[r²SCAN] Sn11Ti3O7 (space group C2/m): calculated density = 6.28 g/cm^3, signed distance to the hull of all other phases (positive above) = 165 meV atom⁻¹, E_coh = 4.72 eV per atom, N(EF) = 0.28 per eV per atom